{"compound": "bare Ta(110) substrate", "system": "ordered monolayer of the thiol C4H10S (R-SH → RS* + ½ H2, R = butyl), packing density 5.21 molecules/nm², 2 per supercell", "method": "BEEF-vdW on rev-vdW-DF2 geometries", "remark": "not checked against measurements", "reaction energy per molecule (from the uncoated surface and the gas, negative if favourable) [eV]": -2.43, "work function of the uncoated surface [eV]": 5.01}
{"compound": "4H-carborundum", "space_group": "P63mc, No. 186", "system": "defect pair of a vacant carbon site and phosphorus at the carbon position, 4H polytype, charge +2, spin 1/2, on the quasi-cubic site of C and the quasi-cubic site of C, about C1 symmetry, nucleus: C with 4 Si at 1.85 to 1.90 Å, 3.68 Å from the atom with the most spin, mean of 2 alike", "method": "PBEsol on HSE06 geometries", "isotropic ¹³C hyperfine coupling a [MHz]": 11.4, "axial ¹³C hyperfine coupling b (A∥ = a + 2b) [MHz]": 2.79, "net spin on the atom (in its Voronoi cell) [electrons]": 0.029}
{"compound": "CH3C(O)2CHC(CH3)O/Rh(111) adsorption system", "method": "rev-vdW-DF2", "shortest bond from adsorbate C to surface Rh [Å]": 2.13, "shortest bond from adsorbate O to surface Rh [Å]": 1.95, "longest C-C bond length within the adsorbate [Å]": 1.54, "longest C-O bond length within the adsorbate [Å]": 1.42}
{"compound": "gas-phase dissociative ionization e⁻ + CoMe(CO)4 → Co(CO)4⁺ + CH3 + 2 e⁻", "method": "B2GP-PLYP-D3(BJ)//ωB97X-D3(BJ)", "remark": "not checked against measurements; the double hybrid and the other functionals disagree; a ground state's spin is unsure", "thermochemical threshold energy at 0 K [eV]": 10.52}
{"compound": "gaseous Mg(vinyl)Cl", "system": "name: chloro(vinyl)magnesium", "method": "binary-encounter-Bethe (BEB) theory on Hartree-Fock orbitals with an ωB97M-V threshold", "remark": "not checked against measurements", "total electron-impact ionization cross section at 70 eV [Å²]": 10.8, "total electron-impact ionization cross section at 100 eV [Å²]": 10.2, "total electron-impact ionization cross section at 200 eV [Å²]": 7.78, "total electron-impact ionization cross section at 500 eV [Å²]": 4.42, "total electron-impact ionization cross section at 1000 eV [Å²]": 2.64}
{"compound": "c-elemental silicon", "system": "manganese on a lattice site, neutral defect with 3 unpaired electrons, concentration 1 × 10²⁰ cm⁻³", "method": "PBEsol (partly with r²SCAN force constants) + T-matrix and Boltzmann transport", "remark": "the same calculation in r2SCAN missed its lab check; leaves out scattering by the defect's spin or reorientation; rough, as its electronic state depends on the k-points; rough, as an atom is too loosely held to be harmonic", "lattice thermal conductivity at 200 K [W/(m K)]": 31.4, "lattice thermal conductivity at 400 K [W/(m K)]": 24.0, "lattice thermal conductivity at 600 K [W/(m K)]": 18.9}
{"compound": "the aqueous cleavage of the Si-N bond of Si(NHSiH3)(OSiH3)(OH)-NHSiH3 (a cluster model of silicon oxynitride) by HF2⁻", "system": "3 further explicit waters, etchant at 1 mol/L, associative path", "method": "r²SCAN-D4/SMD//B3LYP-D4", "remark": "this method missed its lab check; the change with temperature is unreliable; ωB97M-V's Si-N barriers are far below those from measured etch rates", "log10 of the Eyring rate per bond in s⁻¹ (80 °C, 1 mol/L of etchant)": 5.0}
{"compound": "aqueous conversion of [In(C6H4N3)(H2O)6]²⁺ (pentagonal bipyramidal, singlet, ligand bound by 1 ring N) to [In(C6H5N3)(OH)(H2O)4]²⁺ (octahedral, singlet, ligand bound by 1 ring N, protonated at ring N)", "system": "balanced by liquid water; ligand, in any protonation state: benzotriazole", "method": "LC-ωPBE-D3(BJ)/SMD//B3LYP-D4 with no outer waters", "remark": "not checked against measurements", "standard Gibbs energy change at 25 °C [kJ/mol]": -32.1}